DFT results

rhombohedral BiGaMn2Pt2 in R3m, #160, ferromagnetic configuration; SCAN (remark: doubtful: it includes the strain energy of another functional's geometry); formation energy: -0.46 eV/atom
Cu; PBEsol (remark: doubtful); density: 9.295 g/cm³; vs experiment: density = 8.89 g/cm³ (fcc, 293 K)
rhombohedral GeHfN8Si4 in R3m, #160; TPSS; volume: 9.5 Å³/atom
B2 RhZn; r²SCAN; bulk modulus: 187 GPa
tetragonal AlRu2Ta in P4/mmm, #123, uniaxial strain ∥ [100]: +1.5%; PBE; lattice constant c: 6.072 Å; density: 11.42 g/cm³; mean distance to the nearest neighbour: 2.678 Å; shortest distance from Ru to its first shell of neighbours: 2.670 Å; longest distance from Ru to its first shell of neighbours: 3.164 Å; mean transverse strain: -0.378 %
orthorhombic Hg2S2SeSn2Te in Pmm2, #25; PBE; volume: 26.3 Å³/atom
orthorhombic CRu3 in Cmcm, #63, external pressure of 6 GPa; LDA (VWN); density of states within about 0.2 eV of the Fermi level: 0.923 states/eV per atom
cubic Ag3CuI4 in P-43m, #215, biaxial ε_∥ = +2.4%, (110) plane; r²SCAN (remark: doubtful: it includes the strain energy of another functional's geometry); energy relative to the unstrained cell: 8.040 meV/atom
triclinic MgO12Sr4V3 in P1, #1; PBE+U; lattice constant a: 6.812 Å; lattice constant b: 6.815 Å; lattice constant c: 6.815 Å
trigonal CdPb2Se3 in P-3m1, #164; RPBE; bulk modulus: 44 GPa
cubic HfNb in Pm-3m, #221; PBE; density of states within about 0.2 eV of the Fermi level: 1.981 states/eV per atom; mean Fermi velocity: 4.122 10⁵ m/s; energy relative to the CuPt type structure: -86.15 meV/atom
GaBNAs in P-6m2; PBE+D3(BJ); lowest optical phonon at the zone centre (negative if imaginary): 23.36 cm⁻¹
trigonal AlCMoTi in P-3m1, #164, (0001)-plane biaxial strain: +3%, cell clamped out of plane; PBEsol; mean distance to the nearest neighbour: 2.294 Å; shortest distance from Ti to its first shell of neighbours: 2.123 Å; longest distance from Ti to its first shell of neighbours: 2.123 Å
rhombohedral NiO6Ti2Zn in R3, #146, uniaxial strain ∥ [1-100]: -1%; PBEsol; computed band gap: 1.13 eV
tetragonal LuO8Si2Ta in I-4m2, #119; PBE; hole mass (harmonic mean over directions): 3.687 m_e
NbHfO4 in Cmmm; PBEsol; computed band gap: 0.00 eV